First-principles data

compound	case	method	remark	result
free-standing (101) slab of polar orthorhombic (Pca21) HfO<sub>2</sub> with 8 cation layers	polar axis [001], coverage of 3 H<sub>2</sub>O per 36 Å² on each face, with 1 H⁺ per 36 Å² shifted from the positive face to the negative face	r2SCAN on r2SCAN+rVV10 geometries	not checked against measurements	surface energy γ (mean of both faces, relative to the crystal and free H2O at 0 K) -0.15 J/m^2; energy above the monoclinic bulk (space group P21/c), with H<sub>2</sub>O referenced to the free molecule at 0 K 18.8 meV per cation; parent-crystal ΔE vs. bulk monoclinic (P21/c) 61.7 meV per cation; E<sub>ads</sub>(H<sub>2</sub>O) per cell vs. the bare slab (negative = favourable) -10.218 eV
a free-standing (011) film of 4 cation layers cut from polar orthorhombic (Pca21) ZrO2	polar axis c, with 1 × (OH⁻ added on the positive face and H⁺ added on the negative face) per 38 Å² cell	r2SCAN on r2SCAN+rVV10 geometries	not checked against measurements	surface energy γ (mean of both faces, relative to the crystal and free H2O at 0 K) 1.03 J/m^2; energy above the monoclinic bulk (space group P21/c), with H<sub>2</sub>O referenced to the free molecule at 0 K 658.3 meV per cation; parent-crystal ΔE vs. bulk monoclinic (P21/c) 50.0 meV per cation